Crystal, Space group, Theory, Result
ordered CsPbBr0.5Cl2.5, "Cm, No. 8", HSE06 hybrid DFT, "frequency of the highest optical mode at Γ in the computed cell 217.9 cm^-1; energy of mixing ΔE_mix (reference states: CsPbBr3 and CsPbCl3, both in space group Cmcm) 0.166 meV per atom"
Mg4ZnS4Te, I-4, DFT (PBEsol), cell volume per atom 23.6 Å³/atom
LaOF, "P4/nmm, No. 129", DFT (PBEsol), lowest zone-center optical phonon frequency (negative if imaginary) 81.39 cm^-1
NbRu3Co2, "P-6m2, No. 187", DFT (PBEsol), cell volume per atom 13.1 Å³/atom